DFT results

CsH2PO4 (P21/m) (-1.5% uniaxial strain along [001]) was studied in PBEsol, where its energy relative to the unstrained structure equals 0.271 meV atom⁻¹ and its longitudinal stress in uniaxial tension (+) or compression (−) equals -0.425 GPa.